First-principles data

According to HSE06, O replacing F (site 1 of 3) in Cs3F6Y [P-1] (1-in-18 replacement) has an energy of substitution of 4.12 eV. At the BLYP level, vanadium replacing Mo in CoGaMo [F-43m] (1-in-8 replacement) (remark: doubtful: it includes the strain energy of another functional's geometry) shows an energy of substitution of -0.34 eV. According to PBEsol, Ga replacing Ni in CuAl2-type NiTa2 [I4/mcm] (1-in-8 replacement) has an energy of substitution of 0.16 eV. At the r2SCAN+rVV10 level, Bi replacing Zr in N3Ti2Zr [P-3m1] (1-in-8 replacement) shows an energy of substitution of 8.29 eV. At the PBEsol level, Sn replacing Ga (site 4 of 7) in AlGa7P2Sb6 [Cm] (1-in-21 replacement) shows an energy of substitution of 0.67 eV. At the PBEsol level, Ga replacing Cd in Ag3Cd3Mg2 [P-6m2] (1-in-9 replacement) (remark: doubtful) shows an energy of substitution of 0.04 eV. At the rVV10 level, Sb replacing Sn (site 1 of 2) in Se10Sn2TiZr2 [P3m1] (1-in-6 replacement) shows an energy of substitution of 0.62 eV. At the HSE06 level, Sb replacing Pb (8-fold site) in O3PbZr [Pbam] (1-in-8 replacement) (remark: doubtful: it includes the strain energy of another functional's geometry) shows an energy of substitution of 2.16 eV. At the r²SCAN level, Ta replacing Hf in Ge2HfRh3 [P63/mmc] (1-in-6 replacement) shows an energy of substitution of 1.62 eV. At the r2SCAN+D3(BJ)-ATM level, Bi replacing Cd in CdMg2S4Zn [I-42m] (1-in-4 replacement) shows an energy of substitution of 3.07 eV. According to HSE06, Pd replacing Ir in Ir2ZnZr [Fm-3m] (1-in-16 replacement) has an energy of substitution of 0.30 eV. According to optPBE-vdW, Al replacing Mg in In9Mg2Sn [P4/mmm] (1-in-4 replacement) (remark: doubtful: it includes the strain energy of another functional's geometry) has an energy of substitution of 0.62 eV.